DFT results

formula & space group & system & method & remark & result \\
\hline
MnFe₃Se₄F₄ & P3m1 & - & HSE06 & - & maximum site-projected spin moment 4.283 Bohr magnetons \\
elemental iron(111) slab & Fm-3m & 7.9 Å film & LDA & doubtful & maximum site-projected spin moment 0.000 Bohr magnetons \\
Ruddlesden-Popper SrSm₂Al₂O₇ & - & - & PBEsol & - & maximum site-projected spin moment 4.953 Bohr magnetons \\
CoFCl & - & isolated sheet & PBEsol & - & maximum site-projected spin moment 2.502 Bohr magnetons \\
Co₃Ni(111) slab & Pm-3m & 6.0 Å film & LDA & - & maximum site-projected spin moment 1.666 Bohr magnetons \\
KBaVF6 & P3m1 & - & mTASK & - & maximum site-projected spin moment 1.977 Bohr magnetons \\
Sc3RhCo2 & P4/mmm & (101) surface, 8.9 Å film & r2SCAN & - & maximum site-projected spin moment 1.720 Bohr magnetons \\
RbIrPoO₆ & P312 & - & r2SCAN+rVV10 & - & maximum site-projected spin moment 1.192 Bohr magnetons \\
AuCoF6 & P-1 & - & LDA+U & - & maximum site-projected spin moment 3.069 Bohr magnetons \\
wolframite-type ScTaO4 & P2/c & Br substituting for O (next to 2 Sc and 1 Ta), 1 in 16 & PBEsol & doubtful: differences from other cells or methods may come from unequal k-meshes, smearings or other settings & maximum site-projected spin moment 0.237 Bohr magnetons \\
SrMnF₆(11-20) slab & R-3m & 3.6 Å film & PBEsol & - & maximum site-projected spin moment 2.491 Bohr magnetons \\
SrRuTeO₆ & P312 & - & mBEEF & - & maximum site-projected spin moment 1.524 Bohr magnetons \\
Co2Ge3O8 & C2/m & (110) surface, 14.7 Å film & r2SCAN & - & maximum site-projected spin moment 2.593 Bohr magnetons \\
UCo(110) slab & I2₁3 & 8.8 Å film & PBEsol+SOC & doubtful & maximum site-projected spin moment 0.829 Bohr magnetons; largest absolute orbital contribution to an atom's magnetic moment 0.466 Bohr magnetons \\
manganese metagermanate(001) slab & C2/c & 10.3 Å film & r2SCAN & not the ground state & maximum site-projected spin moment 4.381 Bohr magnetons \\
Mg₃MnO₄ & Cmmm & - & r2SCAN & - & maximum site-projected spin moment 4.342 Bohr magnetons \\
potassium hexafluoroosmate(V) & R-3 & (11-20) surface, 3.8 Å film & PBEsol & - & maximum site-projected spin moment 2.076 Bohr magnetons \\
inverse Heusler Fe₂CoGe(110) slab & - & 4.0 Å film & PBEsol & - & maximum site-projected spin moment 2.739 Bohr magnetons \\
copper(I) tetracyanoborate & P-43m & vanadium replacing Cu, 1 in 4 & r2SCAN & doubtful: two programs disagree under PBEsol & maximum site-projected spin moment 2.156 Bohr magnetons \\
CsInVCl₆(11-20) slab & P312 & 13.0 Å film & TASK & not the ground state & maximum site-projected spin moment 2.741 Bohr magnetons \\
MnSn₂O₂Cl₂ & - & isolated sheet & r2SCAN & - & maximum site-projected spin moment 4.316 Bohr magnetons \\
Fr₂NaTlF₆ & Fm-3m & neutral V_Fr defect, 40-atom cell & PBEsol & doubtful: the cell's symmetry or starting geometry may have kept it from a lower structure & maximum site-projected spin moment 0.040 Bohr magnetons \\
RbCaBrI2 & P21/m & Te substituting for Br, 1 in 6 & r2SCAN+D3(BJ)-ATM & doubtful: the result may have an error that comes from the set-up or the analysis & maximum site-projected spin moment 0.616 Bohr magnetons \\
Ba₄IrO₆ & R-3c & - & r2SCAN+rVV10 & - & maximum site-projected spin moment 0.511 Bohr magnetons \\
strontium borophosphate & P3₁21 & neutral Hᵢ defect, 24-atom cell & MS2 & doubtful: differences from other cells or methods may come from unequal k-meshes, smearings or other settings & maximum site-projected spin moment 0.361 Bohr magnetons \\
MgMnCo₃O₈ & C2 & - & vdW-DF-C09 & - & maximum site-projected spin moment 2.562 Bohr magnetons \\
BaCuCrTe3 & P21/m & - & r2SCAN+rVV10 & - & maximum site-projected spin moment 3.346 Bohr magnetons \\
HfGeO4 & I41/a & Ru substituting for Hf, 25% Ru & PBEsol & doubtful: differences from other cells or methods may come from unequal k-meshes, smearings or other settings & maximum site-projected spin moment 1.237 Bohr magnetons \\
Sr2MnSi2O7 & P-421m & - & r2SCAN+rVV10 & - & maximum site-projected spin moment 4.200 Bohr magnetons \\
NbOBrI2 & C2/m & neutral Br vacancy, 30-atom cell & TASK & doubtful: differences from other cells or methods may come from unequal k-meshes, smearings or other settings & maximum site-projected spin moment 0.704 Bohr magnetons \\
Cs₃CoH₆ & Fm-3m & neutral V_Cs defect (6-fold site), 30-atom cell & r2SCAN & - & maximum site-projected spin moment 0.624 Bohr magnetons \\
Cs₂NaMnH₆ & P-3m1 & - & r2SCAN & - & maximum site-projected spin moment 1.724 Bohr magnetons \\